Calculated properties

formula & space group & system & functional & remark & result \\
\hline
TiPt$_2$Al & P4/mmm & - & EAM (force field) & doubtful: it relaxed to a cell whose proportions differ from the given one's by over 8%; without LO-TO splitting & maximum zone-center phonon frequency (no LO-TO splitting) 276 cm⁻¹ \\
CuZnSi$_2$O$_6$ & P3m1 & - & GGA-PBEsol & - & net spin moment 0.10 μ_B/atom \\
MgAu2F12 & P-4m2 & - & r²SCAN & - & calculated VBM–CBM gap 1.73 eV \\
Pd5AuC2 & C2 & - & GGA-PBEsol & - & volume per atom 13.2 Å³ per atom \\
Ta$_5$Pd$_2$ & I4/mmm & under uniaxial strain of +3.6% in the [100] direction & EAM (force field) & - & volume per atom 17.6 Å³ per atom \\
HfC$_{12}$ & Fm$\bar{3}$m & in the unit cell of HfB$_{12}$ & r²SCAN & - & reflectance R at λ = 589 nm 66.50 %; optical constant n at 589 nm 2.889; imaginary part of the refractive index at 589 nm 4.402; optical constant n at 193 nm 1.594; imaginary part of the refractive index at 193 nm 2.044 \\
Y3Co2Sn3 & C2/m & -1.5% biaxial strain in the (001) plane & MACE-MPA-0 (machine-learned potential) & - & elastic strain energy 4.786 meV atom⁻¹; mean in-plane stress σ$_∥$ (positive = tensile) -2.302 GPa \\
UFeGa$_5$ & I4/mmm & - & r²SCAN & - & net spin moment 0.13 μ_B/atom \\